{"formula": "C10H13ClN2O4", "sg": "P21", "xc": "r2SCAN+rVV10", "N 2p orbital occupancy per atom": 2.9, "band center ε_2p − E_VBM of occupied N states [eV]": -7.31, "Cl 3p orbital occupancy per atom": 5.7, "band center ε_3p − E_VBM of occupied Cl states [eV]": -0.35}
{"formula": "CdAsSe2Cl", "sg": "C2/m", "xc": "r2SCAN+rVV10", "ΔEf [eV per atom]": -0.59}
{"formula": "MnGeTe3", "sg": "R-3", "xc": "r2SCAN+rVV10", "volume [Å³/atom]": 28.4}
{"formula": "Ir2VGa", "sg": "P4/mmm", "xc": "r²SCAN", "unsigned on-site spin magnetic moment (V, w/ SOC) [Bohr magnetons]": 0.68}
{"formula": "SrSn2GeBr8", "sg": "P2/m", "xc": "r2SCAN+rVV10", "energy above the ground-state hull [meV atom⁻¹]": 57, "E_coh per atom [eV per atom]": 3.17, "mass density [g/cc]": 4.26, "energy of formation including the spin-orbit interaction [eV per atom]": -1.098}
{"formula": "Ni3Cu4Ge2", "sg": "P-62m", "xc": "r²SCAN", "real permittivity ε′ at 633 nm": -6.5, "dielectric loss factor ε″ at 633 nm wavelength": 16}
{"formula": "Na3LaPu2Te6", "sg": "C2/m", "xc": "r2SCAN+rVV10", "valence band effective density of states Nv at room temperature [cm^-3]": 6.3e+18, "separation of the two highest valence bands in the VBM spin channel [eV]": 0.32, "ΔE to VB top of opposite spin [eV]": 0.79}
{"formula": "CoSO4", "sg": "P3121", "xc": "r2SCAN+U", "Vzz at the Co nucleus [×10²¹ V/m²]": 3.51, "asymmetry parameter η of the Co EFG tensor": 0.83, "magnitude of the Co quadrupole coupling constant [MHz]": 35.6, "max. NQR freq. (Co) [MHz]": 7.06, "Vzz at the S nucleus [×10²¹ V/m²]": 0.27, "asymmetry parameter η of the S EFG tensor": 0.62}
{"formula": "TiRuPt", "sg": "Amm2", "xc": "r²SCAN", "unscreened plasma frequency [eV]": 4.39, "r.m.s. Fermi speed [×10⁵ m/s]": 3.90, "bulk resistivity × electron mean free path [×10⁻¹⁶ Ω m²]": 10.6, "lowest Drude plasma frequency [eV]": 3.09, "maximum plasma frequency [eV]": 5.35, "ρλ along the most favorable axis [×10⁻¹⁶ Ω m²]": 7.40}
{"formula": "SrCu2Ag", "sg": "R3m", "xc": "r²SCAN", "ε2^inter(0.5 eV)": 92, "ε2^inter(0.75 eV)": 68, "ε2^inter(1 eV)": 28, "ε2^inter(1.25 eV)": 13, "ε2^inter(1.5 eV)": 7.7, "ε2^inter(2 eV)": 5.3}
{"formula": "Sc3RhGa5", "sg": "Amm2", "xc": "r²SCAN", "density of states at the Fermi level [per eV per atom]": 0.35}
{"formula": "LiTiBr4", "sg": "P2/m", "xc": "r2SCAN+U+rVV10", "calculated band gap [eV]": 1.93}
{"formula": "ScPSe2S2", "sg": "P-1", "xc": "r2SCAN+rVV10", "Vzz at the Sc nucleus [×10²¹ V/m²]": 1.69, "asymmetry parameter η of the Sc EFG tensor": 0.94, "magnitude of the Sc quadrupole coupling constant [MHz]": 9.01, "max. NQR freq. (Sc) [MHz]": 1.75, "Vzz at the P nucleus [×10²¹ V/m²]": -1.33, "asymmetry parameter η of the P EFG tensor": 0.37}
{"formula": "La2Ga2Se", "sg": "R-3m", "xc": "r2SCAN+rVV10", "unscreened plasma frequency [eV]": 2.67, "r.m.s. Fermi speed [×10⁵ m/s]": 4.51, "bulk resistivity × electron mean free path [×10⁻¹⁶ Ω m²]": 32.9, "lowest Drude plasma frequency [eV]": 2.44, "maximum plasma frequency [eV]": 3.07, "ρλ along the most favorable axis [×10⁻¹⁶ Ω m²]": 25.0}
{"formula": "Gd3BiRh4O14", "sg": "R-3m", "xc": "r²SCAN", "Bi 6p orbital occupancy per atom": 1.2, "DOS-weighted average of E − EF over occupied Bi 6p states [eV]": -4.90, "Rh 4d orbital occupancy per atom": 7.0, "DOS-weighted average of E − EF over occupied Rh 4d states [eV]": -3.06, "O 2p orbital occupancy per atom": 4.8, "DOS-weighted average of E − EF over occupied O 2p states [eV]": -3.82}
{"formula": "Dy5Ni2In4", "sg": "Pbam", "xc": "r²SCAN", "remark": "metallic, and in good metals electrons carry most of the heat", "B/G ratio": 1.85, "longitudinal speed of sound [km s⁻¹]": 3.72, "vt [km s⁻¹]": 2.09, "average sound velocity [km s⁻¹]": 2.32, "Debye temp. [K]": 243, "κph,min [W/(m K)]": 0.54}